Compound & Space group & Theory & Remark & Result \\
\hline
Ca4GeP & P4/mmm & LDA (VWN) & - & calculated energy band gap 0.00 eV \\
Cu3PSSe3 & Cm & PBEsol & without LO-TO splitting & highest phonon wavenumber at q = 0 (without LO–TO splitting) 400 cm^-1 \\